First-principles data

a-In-Zn-O (In:Zn = 5:1) containing an H_i defect, average of all samples by DD-PBE0 (remark: a learned potential made the glass; not checked against measurements) → (+1/-1) transition level below the conduction band minimum (most stable site for each charge state, hydride only for charge -1) -1.03 eV
nitrogen-on-oxygen substitutional defect in InGaZnO$_{4}$ (amorphous, 270 K/ps cooling), at the oxygen site bound to gallium at 1.90 and 2.04 Å and to indium at 2.12 and 2.30 Å prior to defect formation by r²SCAN (remark: a learned potential made the glass; not checked against measurements, and a related check on crystals missed; a single hole may be bound too weakly; one site in one model) → (+/0) thermodynamic transition level below the conduction band edge 0.23 eV, (0/−) thermodynamic transition level below the conduction band edge 0.64 eV, (+/0) thermodynamic transition level above the valence band edge 1.24 eV, (0/−) thermodynamic transition level above the valence band edge 0.84 eV
interstitial O in amorphous In-Ga-Zn oxide (In:Ga:Zn = 4:1:1), at a site where it rests at charge 0 as a peroxide ion, with O bonded to In at 2.10 Å, In at 2.37 Å, and O bonded to In at 2.23 Å, In at 2.28 Å by DD-PBE0 (remark: a learned potential made the glass; not checked against measurements, and a related check on crystals missed; one site in one model) → (0/2−) thermodynamic transition level below the conduction band edge 1.26 eV, (0/2−) thermodynamic transition level above the valence band edge 1.80 eV
F on O's site in amorphous In-Ga-Zn oxide (In:Ga:Zn = 1:2:1), at an O site originally bonded to Ga at 1.84 Å, Ga at 1.93 Å, In at 2.10 Å, Zn at 2.30 Å by HSE06 (remark: a learned potential made the glass; not checked against measurements; one site in one model) → (+/−) thermodynamic transition level below the conduction band edge -0.31 eV
a-In-Zn-O (In:Zn = 2:1) containing an H_i defect, average of all samples by r²SCAN (remark: a learned potential made the glass; not checked against measurements; the RPA puts such levels lower in energy; some of its traps are shallow in r2SCAN, and may ionise in a larger cell) → depth of the thermodynamic transition level ε(+1/-1) below the CBM, using the most stable site for each charge -1.04 eV
a-In-Zn-O (In:Zn = 1:3) containing an H_i defect, S1 (153-atom structural model) by DD-PBE0 (remark: a learned potential made the glass; not checked against measurements) → (+1/-1) transition level below the conduction band minimum (most stable site for each charge state, hydride only for charge -1) -0.82 eV, depth of the thermodynamic transition level ε(+1/-1) below the CBM, using the most stable site for each charge -0.26 eV
substitutional N at the O site in a-InGaZnO with In:Ga:Zn = 5:1:3, O site coordinated by one Ga (1.92 Å), one Zn (2.14 Å) and two In (2.26, 2.28 Å) in the pristine host by HISS (remark: a learned potential made the glass; not checked against measurements, and a related check on crystals missed; a single hole may be bound too weakly; one site in one model) → (+/0) thermodynamic transition level below the conduction band edge 0.20 eV, (0/−) thermodynamic transition level below the conduction band edge 1.54 eV, (+/0) thermodynamic transition level above the valence band edge 2.85 eV, (0/−) thermodynamic transition level above the valence band edge 1.51 eV
O-O dimer formed by self-trapped holes (peroxide, defect charge +2) in a-In$_{2}$O$_{3}$, within a few Å of an O atom contributing to the VBM, initially fourfold coordinated by In (2.14, 2.21, 2.31, 2.31 Å) by r²SCAN (remark: a learned potential made the glass; not checked against measurements, and a related check on crystals missed; a single hole may be bound too weakly; one site in one model; the holes would rather be in the valence band) → (2+/+) thermodynamic transition level below the conduction band edge 1.02 eV, (2+/+) thermodynamic transition level above the valence band edge -0.07 eV
N on O's site in amorphous In-Ga oxide (In:Ga = 3:1), at an O site originally bonded to Ga at 1.82 Å, In at 2.23 Å, In at 2.24 Å by HSE06 (relaxed in HSE06) (remark: a learned potential made the glass; not checked against measurements, and a related check on crystals missed; one site in one model) → (+/0) thermodynamic transition level below the conduction band edge 0.44 eV, (0/−) thermodynamic transition level below the conduction band edge 0.58 eV, (+/−) thermodynamic transition level above the valence band edge 1.80 eV, (+/0) thermodynamic transition level above the valence band edge 1.87 eV, (0/−) thermodynamic transition level above the valence band edge 1.73 eV
O on B's site beside a vacancy of N in free-standing monolayer h-BN by r²SCAN+rVV10 (remark: the electrons may not be bound; the conduction band edge is a weakly bound state; an unsure charge correction; such values missed their lab check) → (−/2−) thermodynamic transition level below the conduction band edge -0.85 eV
a-Ga-Zn-O (Ga:Zn = 2:1) containing an O_i defect, site with a peroxide configuration at q = 0, one O bonded to two Ga (1.85, 1.97 Å), the other to Zn (2.03 Å) and Ga (2.13 Å) by DD-PBE0 (remark: a learned potential made the glass; not checked against measurements, and a related check on crystals missed; one site in one model) → (0/2−) thermodynamic transition level below the conduction band edge 2.00 eV, (0/2−) thermodynamic transition level above the valence band edge 2.17 eV
substitutional F at the O site in a-InGaZnO with In:Ga:Zn = 1:3:6, threefold O site in the pristine host, with Ga at 1.82 Å and Zn at 1.87 and 1.94 Å by HSE06 (remark: a learned potential made the glass; not checked against measurements; one site in one model) → (+/−) thermodynamic transition level below the conduction band edge -0.64 eV
interstitial molecular O$_{2}$ in amorphous indium gallium oxide (In:Ga = 1:2), at a site next to a void, relaxing in charge state 0 to triplet O$_{2}$ with one O–Ga bond of 2.26 Å and the other O not bonded to any metal by HSE06 (relaxed in HSE06) (remark: a learned potential made the glass; not checked against measurements, and a related check on crystals missed; one site in one model) → (0/2−) thermodynamic transition level below the conduction band edge 0.89 eV, (0/−) thermodynamic transition level below the conduction band edge 1.30 eV, (−/2−) thermodynamic transition level below the conduction band edge 0.47 eV
interstitial O in amorphous In-Ga-Zn oxide (In:Ga:Zn = 2:1:2), at a site where it rests at charge 0 as a peroxide ion, with O bonded to Zn at 2.00 Å, In at 2.14 Å, and O bonded to Zn at 1.93 Å, In at 2.27 Å by DD-PBE0 (remark: a learned potential made the glass; not checked against measurements, and a related check on crystals missed; one site in one model) → (0/2−) thermodynamic transition level below the conduction band edge 0.72 eV, (0/2−) thermodynamic transition level above the valence band edge 2.44 eV
an O vacancy holding one H in amorphous In-Ga-Zn oxide (In:Ga:Zn = 3:2:1), mean over 4 sites with 2 In + 2 Ga around the site by HSE06 (remark: a learned potential made the glass; not checked against measurements; the RPA puts such levels lower in energy; leaves out sites that trap nothing; some of its traps are shallow in r2SCAN, and may ionise in a larger cell) → (+/−) thermodynamic transition level below the conduction band edge -0.74 eV, position of the +1/-1 charge-state transition below the conduction band bottom, once each charge state has taken any downhill hop -0.82 eV